According to r2SCAN+rVV10, a free-standing (100) film of 4 cation layers cut from polar orthorhombic (Pca21) Hf0.5Zr0.5O2 (polar axis c, Hf and Zr in alternate planes, bare) (remark: not checked against measurements; it may have no barrier to the lower form; only metastable; the k-mesh can miss a band edge) has an ionization energy at the positive polar face of 7.54 eV, an ionization energy (IE) at the face with negative polarization charge of 7.59 eV, an EA (positive polar face) of 3.48 eV, an electron affinity of the negative polar surface of 3.53 eV and a theoretical electronic band gap (counting any surface states) of 4.05 eV. At the one-shot HSE06 on r2SCAN+rVV10 orbitals and geometries level, a freestanding (010)-oriented antipolar Pbca ZrO$_2$ thin film with a thickness of 6 cation layers (reference cell for hkl: 10.1 × 5.3 × 5.1 Å, adsorbate loading per face: 5 H$_2$O per 51 Å²) (remark: not checked against measurements; some molecules are loosely bound and turn easily; sensitive to the arrangement of H; the k-mesh can miss a band edge) shows an IP (average of both sides) of 7.39 eV, an E$_{vac}$ − E$_{CBM}$ averaged over both faces of 1.77 eV and a theoretical electronic band gap (counting any surface states) of 5.62 eV. At the HSE06 on r2SCAN+rVV10 geometries level, a free-standing (011) slab of monoclinic (P21/c) HfO$_2$ with 6 cation layers (bare surfaces) (remark: this method missed its lab check; the k-mesh can miss a band edge) shows an ionization energy (IE) from the bulk VBM to the mean vacuum level of the two faces of 7.01 eV. According to one-shot HSE06 on r2SCAN+rVV10 orbitals and geometries, an unsupported ultrathin film of alpha-phase Ga$_2$O$_3$ (corundum, R-3c) consisting of 8 cation layers parallel to (01-12) (reference cell for hkl: 5.0 × 5.0 × 13.4 Å, adsorbate loading per face: 1 HF per 27 Å²) (remark: this method missed its lab check; sensitive to the arrangement of H; the k-mesh can miss a band edge) has an ionization energy (IE) from the bulk VBM to the mean vacuum level of the two faces of 9.39 eV.